Simulation summary

NiCu in Pmmn, +1.5% (001) biaxial strain
functional: PW91
density of states within about 0.2 eV of the Fermi level: 0.958 states/eV per atom
mean Fermi velocity: 2.339 10⁵ m/s

PdPtPI in P3m1, in the unit cell of PdPtAsI
functional: DFT (r2SCAN)
density of states within about 0.2 eV of the Fermi level: 0.711 states/eV per atom

VS$_2$, ultrathin sheet, uniaxially strained in-plane by +3%, normal to a shortest lattice vector, remaining dimensions unchanged
functional: RPBE
density of states within about 0.2 eV of the Fermi level: 0.269 states/eV per atom
spin polarisation near the Fermi level: -16.46 %
largest spin moment on one atom: 0.899 μB

Pb2BiTaO6 in P4/mmm, at 6 GPa
functional: DFT (PBE)
density of states within about 0.2 eV of the Fermi level: 0.193 states/eV per atom

CdFeO$_2$ in P4/mmm
functional: DFT-LDA
density of states within about 0.2 eV of the Fermi level: 0.560 states/eV per atom
mean Fermi velocity: 3.328 10⁵ m/s
spin polarisation near the Fermi level: -63.76 %
largest spin moment on one atom: 2.809 μB
shear modulus (Hill average): 56.92 GPa
Young's modulus (Hill average): 152.8 GPa

MnFePt$_3$Ni$_3$ in P-4m2, -1.5% (001) biaxial strain
functional: DFT (r2SCAN)
density of states within about 0.2 eV of the Fermi level: 0.418 states/eV per atom
spin polarisation near the Fermi level: -30.06 %
largest spin moment on one atom: 3.911 μB
energy relative to the unstrained cell: 5.558 meV/atom
mean in-plane stress, positive in tension: -4.698 GPa

NbRuCoNi in Pmmm
functional: DFT (PBEsol)
density of states within about 0.2 eV of the Fermi level: 0.893 states/eV per atom
mean Fermi velocity: 3.029 10⁵ m/s
spin polarisation near the Fermi level: -1.79 %
largest spin moment on one atom: 0.672 μB

PtPdAuCd in P2/m, -1.5% (001) biaxial strain
functional: PW91
density of states within about 0.2 eV of the Fermi level: 0.465 states/eV per atom
mean Fermi velocity: 6.168 10⁵ m/s

Mn$_2$NiCu in R3m
functional: DFT (r2SCAN)
density of states within about 0.2 eV of the Fermi level: 1.189 states/eV per atom
mean Fermi velocity: 2.467 10⁵ m/s

BaAl$_4$ in I4/mmm, at 2 GPa
functional: revPBE
density of states within about 0.2 eV of the Fermi level: 0.264 states/eV per atom

AgCu3Ni2Sn2 in Amm2, at 4 GPa
functional: DFT (PBEsol)
density of states within about 0.2 eV of the Fermi level: 0.446 states/eV per atom

TiAlN$_2$ in P4/mmm
functional: DFT (PBEsol)
density of states within about 0.2 eV of the Fermi level: 0.253 states/eV per atom
mean Fermi velocity: 6.696 10⁵ m/s
shear modulus (Hill average): 197.8 GPa
Young's modulus (Hill average): 478.2 GPa
elastic constant C11: 578.5 GPa
elastic constant C12: 103.1 GPa
experiment: Ti0.5Al0.5N (alloy): Young's modulus = 450 GPa (film, approximate, sputtered coating, residual stress -1.5 GPa)

LiCo3C in Pm-3m
functional: LAK
density of states within about 0.2 eV of the Fermi level: 0.329 states/eV per atom
spin polarisation near the Fermi level: -15.54 %
largest spin moment on one atom: 1.882 μB

TiMoN2 in P4/mmm
functional: DFT-LDA
density of states within about 0.2 eV of the Fermi level: 0.548 states/eV per atom
mean Fermi velocity: 5.672 10⁵ m/s

Co$_4$Ni$_3$Cu in Pmmm, at 6 GPa
functional: DFT (r2SCAN)
density of states within about 0.2 eV of the Fermi level: 0.685 states/eV per atom
spin polarisation near the Fermi level: -60.32 %
largest spin moment on one atom: 1.910 μB

SbVSe4 in P-6m2, +1% biaxial strain in the (0001) plane
functional: DFT-LDA
density of states within about 0.2 eV of the Fermi level: 0.493 states/eV per atom
spin polarisation near the Fermi level: -27.00 %
largest spin moment on one atom: 1.137 μB